DFT results

ωB97M-V//PBE0-D3(BJ) gives the gas-phase reaction Ga(dmae) → Ga + dmae (dmae: 2-dimethylaminoethoxo) (remark: not checked against measurements) a DH_298 (bond dissociation enthalpy) of 425.6 kJ/mol, a Δ$_{r}$G (298 K, 1 bar) of 385 kJ/mol, a Δ$_{r}$G (500 K, 1 bar) of 356 kJ/mol and a Δ$_{r}$G (700 K, 1 bar) of 327 kJ/mol. ωB97M-V//r²SCAN+rVV10 predicts that SnCl$_{4}$ on clean Si(100)-p(2×2) with buckled dimers (molecular adsorption, coverage 0.85 nm⁻²) (remark: the same calculation in r2SCAN+rVV10 missed its lab check; partly dissociated, with a bond stretched by over 18%; at best metastable, as a reacted form is lower in r2SCAN+rVV10) has an energy of adsorption, negative when adsorption is favorable of -4.24 eV.